Computed values

Ga2S5 (space group C2/m); r²SCAN+D3(BJ); mean nearest-neighbour distance of S 2.293 Å
As2OSeS (space group C2/m, no. 12); HSE06+D3; mean nearest-neighbour distance of S 2.205 Å; mean nearest-neighbour distance of Se 2.434 Å
SrCaSeS3 (space group Aem2, no. 39); DFT-r2SCAN; mean nearest-neighbour distance of S 2.156 Å
Ba2VSe3S (space group P21, no. 4); DFT-r2SCAN; mean nearest-neighbour distance of S 2.174 Å; mean nearest-neighbour distance of Se 2.343 Å